Simulation summary

crystal & space group & system & functional & mean nearest-neighbor separation [Å] & slab thickness d between the centres of the outermost atoms [Å] & shortest interatomic contact [Å] \\
\hline
AlTaO4 & I41md & (110) surface, 9.2 Å film & DFT (PBE) & 1.882 & 8.889 & 1.857 \\